Simulation summary

Formula, Space group, System, Theory, Remark, Result
interstitial H in amorphous In-Ga-Zn oxide (In:Ga:Zn = 1:3:2), -, 168-atom sample no. 7, HISS, "a learned potential made the glass; the activation energy is too high, to judge by measurements", long-range E_m from the lowest-energy site in the +1 charge state 1.29 eV
a-SiO2 with OH coverage of 4.1 nm⁻², -, "C atom (in C8H18MoN2; bonded to N and 3 C; C-N 1.44 Å, C-C 1.53 Å) of the adsorbed product of the step O-H* + O-Mo(NtBu)2(NMe2)* → (O)2Mo(NtBu)2* + HNMe2 (earlier: Mo(NtBu)2(NMe2)2 binds at O-H and loses NMe2 as HNMe2), surface concentration Γ = 0.69 nm⁻²", r2SCAN ΔSCF on r2SCAN+rVV10 geometries, "not checked against measurements; one small patch, and a learned potential made the glass; the surface is metastable, as it has a lower form; the product may have lower forms", core-level C 1s binding-energy shift (relative to C bonded to N and 3 C in gaseous Mo(NtBu)2(NMe2)2) 0.73 eV; initial-state part of the C 1s shift (relative to C bonded to N and 3 C in gaseous Mo(NtBu)2(NMe2)2) 1.15 eV; final-state (screening) part of the C 1s shift (relative to C bonded to N and 3 C in gaseous Mo(NtBu)2(NMe2)2) -0.42 eV
amorphous InGaO_x (In/Ga = 2/1), -, hydroxyl's H at interstitial H (charge -1; with two electrons trapped on metals), r2SCAN, "such values missed their lab check, which had only other elements; a learned potential made the glass; some sites may ionize in a larger cell; some sites aren't minima in HSE06; some sites include a lasting rearrangement of the glass; most sites are probably less stable than at charge +1", "avg. absolute ²H QCC (C_Q, 8 sites) 0.215 MHz; min. absolute ²H QCC (C_Q, 8 sites) 0.156 MHz; magnitude of the ²H NQCC C_Q, highest of 8 sites 0.296 MHz; ²H NQCC (C_Q) magnitude scatter (1σ, N = 8 sites) 0.055 MHz"
bare TiN(100), -, "full inhibitor layer of benzotriazole (bound by benzotriazole → C6H4N3* + ½ H2), 1.78 nm² cell, 5.0 molecules per nm²", r2SCAN+rVV10, its electronic state is in doubt, "mean nitrogen-titanium bond length to the surface 2.17 Å; Bader charge of the largest adsorbed moiety of a molecule, averaged over the molecules -0.67 e; Δμ per cell vs. the uninhibited surface (positive for positive end outward) -1.05 e Å"
"TiCl4 adsorbed on zinc-blende ZnS(110), with one H2S for each top Zn, a third of them split into SH and H", -, 0.82 intact molecules per nm², r2SCAN+rVV10, not checked against measurements, "energy of adsorption, negative when adsorption is favorable -0.64 eV"
low-density non-crystalline InGaZnO4 (mass density 4.75 g/cm³), -, "O atom (bonded to 2 Ga and 1 Zn; 2.89 Å from the defect) at an O vacancy holding one H (charge +1; as H on metal; the missing O was bonded to 2 In and 1 Ga; nearest metals Ga at 1.7 Å, In at 2.1 Å, Zn at 3.3 Å, In at 3.4 Å and In at 3.6 Å)", LAK on r2SCAN geometries, such values missed their lab check; a learned potential made the glass; includes a lasting rearrangement of the glass, nuclear quadrupole coupling constant C_Q of ¹⁷O 3.98 MHz
isolated neutral Be–Tc atom pair, -, energetically lowest electronic state obtained, scalar-relativistic r2SCAN, -, E_HOMO at R = 1.4 Å -5.29 eV; E_HOMO at R = 1.5 Å -5.35 eV; E_HOMO at R = 1.6 Å -5.14 eV; E_HOMO at R = 1.8 Å -4.41 eV; E_HOMO at R = 2 Å -3.99 eV
the reaction OCHC(O)O* + O* → OC(O)CO* + OH* on Cu(111), -, -, rev-vdW-DF2, not checked against measurements, reaction energy for separately adsorbed reactants and products 0.10 eV
gas-phase reaction Al(Me-amd)(CH3)2 → Al(CH3)3 + CH3NCNCH3, -, "Me-amd: N,N'-dimethylacetamidinate", transition-state theory on ωB97M(2)//PBE0-D3(BJ) with Lindemann falloff, "the same calculation in ωB97M-V missed its lab check on main-group rates; the saddle lies below the separated products; a bond opens before this saddle, over an unknown barrier", "log10(k_max / s⁻¹) at 300 °C in 100 Pa N2, with k_max an upper bound on the rate constant -9.6"
the gas-phase dissociative ionization e⁻ + EtCOOH → CH3CHC(O)OH + H⁺ + 2 e⁻, -, parent molecule: propionic acid, PBE0-D3(BJ)//ωB97X-D3(BJ), -, "E_th (thermochemical, 0 K) 17.40 eV"
Si, Fd-3m, "coherent twin interface on the (111) plane, n = 2×10²⁰ cm⁻³", r2SCAN, -, expansion normal to the fault plane 0.011 Å
cleavage of the Al–O bond by aqueous HF2⁻ in the Al(OH)F(H2O)-OAl(OH)2(H2O) cluster model of Al2O3, -, "3 extra explicit H2O, [etchant] = 1 M, incoming ligand coordinates to the metal first", ωB97M-V/SMD//B3LYP-D4, "this method missed its lab check; the change with temperature is unreliable; the metal has fewer neighbors than in many solids, so may react far more easily than its film; the metal may hold too few waters; ωB97M-V's barriers on metals are below measured ones; forms with a further bridge, which can be much lower, were left out", "ΔG‡(80 °C, largest rise from reactants or any earlier minimum) 42.0 kJ/mol; log10 k (Eyring, per bond, k in s⁻¹, 80 °C, 1 M etchant) 6.7"